Computed values

Formula & Symmetry & Case & Theory & Acceptor-related photoluminescence bandwidth (room temperature) [eV] \\
\hline
sulvanite-type copper niobium sulfide & - & niobium-site zirconium (ZrNb) & the study of a defect (r2SCAN, along one configuration coordinate) & 0.08 \\
RbGaS2 & C2/c & P on S's site & r2SCAN & 0.40 \\